Computed values

Calculations on α-quartz SiO2(0001) with 9.7 F per nm² and adsorbed NH3 (coverage 0.70 per nm², intact) with HSE06-D3//r2SCAN+rVV10 (remark: not checked against measurements) yield an Ead (negative values indicate attraction to the surface) of -0.62 eV.